DFT results

## near-interface V_O, SiO₂ on the polar faces of Al₀.₂₅Ga₀.₇₅N, 1.0 Å into the amorphous SiO2 from interface 1, the metal face, (0001), of Al0.25Ga0.75N against SiO2, at a site bonded to 1 Al + 1 Si
HSE06 results
remark: one site in one model; a metastable level; includes a wider rearrangement of the stack; this method missed its lab check
(+2/+1) charge transition level above the VBM of Al₀.₂₅Ga₀.₇₅N: 2.64 eV
trap level (+2/+1) below E_C of Al₀.₂₅Ga₀.₇₅N: 1.08 eV
(+2/+1) charge transition level above the VBM of amorphous SiO₂: 3.64 eV
E_c − E(+2/+1), amorphous SiO₂: 3.83 eV

## N on O's site near the interface of Al2O3 on Al0.25Ga0.75N(0001), 2.9 Å into the amorphous Al2O3 from interface 2, the N face, (000-1), of Al0.25Ga0.75N against Al2O3, at a site bonded to 3 Al
HSE06 results
remark: one site in one model; not converged with the cell's size; its depth differs with its charge; this method missed its lab check
(+2/0) charge transition level above the VBM of Al₀.₂₅Ga₀.₇₅N: 1.04 eV
trap level (+2/0) below E_C of Al₀.₂₅Ga₀.₇₅N: 2.67 eV
(+2/0) charge transition level above the VBM of amorphous Al₂O₃: 1.84 eV
E_c − E(+2/0), amorphous Al₂O₃: 3.60 eV

## interfacial N dangling bond backed by three Ga, with Cl added, in Si₃N₄ on the polar faces of Al₀.₂₅Ga₀.₇₅N, 1.0 Å into the Al0.25Ga0.75N from interface 2, the N face, (000-1), of Al0.25Ga0.75N against Si3N4
r2SCAN results
remark: one site in one model; a lower structure may be missing; the passivant also bonds to other atoms; the same calculation in HSE06 missed its lab check
(+1/0) charge transition level above the VBM of Al₀.₂₅Ga₀.₇₅N: 0.78 eV